{"formula": "ZrNi3Ga2", "sg": "P63/mmc", "case": "(0001) surface", "xc": "BEEF-vdW, on RPBE's structures", "ΔE_ads of H* (DFT, BEEF-vdW) [eV]": -0.02, "ΔE_ads of S* (DFT, BEEF-vdW) [eV]": -1.56, "hydrogen adsorption energy minus sulfur adsorption energy with the BEEF-vdW functional [eV]": 1.53}
{"formula": "Sr2FeO3 (strontium iron oxide)", "sg": "Immm, no. 71", "xc": "r²SCAN", "total magnetic moment per atom [μB/atom]": 0.00}